Simulation summary

C18H16N4O2S [P1, no. 1] was studied in r²SCAN+rVV10, where its electrons per atom (filled shells, C 2p) equals 2.7, its band centre from the valence band top (filled shells, C 2p) equals -4.73 eV, its electrons per atom (filled shells, H 1s) equals 0.7, its band centre from the valence band top (filled shells, H 1s) equals -5.66 eV, its electrons per atom (filled shells, O 2p) equals 4.7 and its band centre from the valence band top (filled shells, O 2p) equals -2.65 eV. Sc6Pd5Sb [Cmmm, no. 65] was studied in r2SCAN meta-GGA, where its electrons per atom (filled shells, Sb 5p) equals 4.0 and its band centre from the Fermi level (filled shells, Sb 5p) equals -3.69 eV. Within r2SCAN meta-GGA, Ca2Rh5AlP2 [P4/mbm, no. 127] is found to have an electrons per atom (filled shells, Rh 4d) of 8.4, a band centre from the Fermi level (filled shells, Rh 4d) of -3.01 eV, an electrons per atom (filled shells, Al 3p) of 2.3, a band centre from the Fermi level (filled shells, Al 3p) of -3.12 eV, an electrons per atom (filled shells, P 3p) of 3.5 and a band centre from the Fermi level (filled shells, P 3p) of -5.66 eV. Within r2SCAN meta-GGA, Mg5AgAu6 [Immm] is found to have an electrons per atom (filled shells, Ag 4d) of 9.9, a band centre from the Fermi level (filled shells, Ag 4d) of -4.73 eV, an electrons per atom (filled shells, Au 5d) of 9.8 and a band centre from the Fermi level (filled shells, Au 5d) of -4.96 eV. Within r²SCAN+U, Ce4MgTi3O12 [P-1, no. 2] is found to have an electrons per atom (filled shells, O 2p) of 4.9 and a band centre from the valence band top (filled shells, O 2p) of -4.88 eV. Within r²SCAN+rVV10, PtTeS [P3m1] is found to have an electrons per atom (filled shells, S 3p) of 4.6 and a band centre from the Fermi level (filled shells, S 3p) of -4.12 eV. Within r2SCAN meta-GGA, Au2Zn2Sn [P4/mbm, no. 127] is found to have an electrons per atom (filled shells, Au 5d) of 9.7, a band centre from the Fermi level (filled shells, Au 5d) of -5.12 eV, an electrons per atom (filled shells, Zn 3d) of 10, a band centre from the Fermi level (filled shells, Zn 3d) of -7.78 eV, an electrons per atom (filled shells, Sn 5s) of 1.7 and a band centre from the Fermi level (filled shells, Sn 5s) of -7.17 eV. Pd3In2S2 [R-3m] was studied in r2SCAN meta-GGA, where its electrons per atom (filled shells, Pd 4d) equals 9.1, its band centre from the Fermi level (filled shells, Pd 4d) equals -3.44 eV, its electrons per atom (filled shells, In 5s) equals 1.3, its band centre from the Fermi level (filled shells, In 5s) equals -5.21 eV, its electrons per atom (filled shells, In 5p) equals 1.6 and its band centre from the Fermi level (filled shells, In 5p) equals -3.67 eV. Within r2SCAN meta-GGA, In2GaSn2 [C2/m, no. 12] is found to have an electrons per atom (filled shells, Ga 4p) of 1.9, a band centre from the Fermi level (filled shells, Ga 4p) of -4.06 eV, an electrons per atom (filled shells, Sn 5s) of 1.6, a band centre from the Fermi level (filled shells, Sn 5s) of -6.44 eV, an electrons per atom (filled shells, Sn 5p) of 2.3 and a band centre from the Fermi level (filled shells, Sn 5p) of -3.23 eV. Pd13Sb2 [P-1, no. 2] was studied in r2SCAN meta-GGA, where its electrons per atom (filled shells, Pd 4d) equals 9.4, its band centre from the Fermi level (filled shells, Pd 4d) equals -2.57 eV, its electrons per atom (filled shells, Sb 5s) equals 1.5, its band centre from the Fermi level (filled shells, Sb 5s) equals -10.36 eV, its electrons per atom (filled shells, Sb 5p) equals 3.0 and its band centre from the Fermi level (filled shells, Sb 5p) equals -4.85 eV. Within r2SCAN meta-GGA, LaMgPH2 [P4mm, no. 99] is found to have an electrons per atom (filled shells, La 5d) of 2.0, an electrons per atom (filled shells, La 4f) of 0.2, a band centre from the valence band top (filled shells, La 4f) of -1.35 eV, an electrons per atom (filled shells, P 3p) of 4.2, a band centre from the valence band top (filled shells, P 3p) of -1.36 eV and an electrons per atom (filled shells, H 1s) of 1.4. Within r²SCAN+rVV10, Ba2CuAgP2 [P-6m2] is found to have an electrons per atom (filled shells, Ba 5p) of 6.0, a band centre from the Fermi level (filled shells, Ba 5p) of -13.85 eV, an electrons per atom (filled shells, Cu 3d) of 9.8, a band centre from the Fermi level (filled shells, Cu 3d) of -3.17 eV, an electrons per atom (filled shells, Ag 4d) of 9.8 and a band centre from the Fermi level (filled shells, Ag 4d) of -5.49 eV. Within r2SCAN meta-GGA, MgRu2Ga2 [P4/mbm, no. 127] is found to have an electrons per atom (filled shells, Ru 4d) of 7.7, a band centre from the Fermi level (filled shells, Ru 4d) of -2.13 eV, an electrons per atom (filled shells, Ga 4s) of 1.1, a band centre from the Fermi level (filled shells, Ga 4s) of -7.45 eV, an electrons per atom (filled shells, Ga 4p) of 2.3 and a band centre from the Fermi level (filled shells, Ga 4p) of -3.75 eV. BaSrMgAg [Amm2, no. 38] was studied in r2SCAN meta-GGA, where its electrons per atom (filled shells, Ba 5p) equals 6.0, its band centre from the Fermi level (filled shells, Ba 5p) equals -14.45 eV, its electrons per atom (filled shells, Ag 4d) equals 9.9 and its band centre from the Fermi level (filled shells, Ag 4d) equals -4.95 eV. Y2FeGa8 [P4/mmm, no. 123] was studied in r2SCAN meta-GGA, where its electrons per atom (filled shells, Ga 4p) equals 2.0 and its band centre from the Fermi level (filled shells, Ga 4p) equals -3.46 eV. Within r²SCAN+rVV10, Rb2KBP2 [C2/c, no. 15] is found to have an electrons per atom (filled shells, Rb 4p) of 6.0, a band centre from the valence band top (filled shells, Rb 4p) of -11.50 eV, an electrons per atom (filled shells, K 3p) of 6.0, a band centre from the valence band top (filled shells, K 3p) of -14.56 eV, an electrons per atom (filled shells, B 2p) of 2.6 and an electrons per atom (filled shells, P 3p) of 4.2.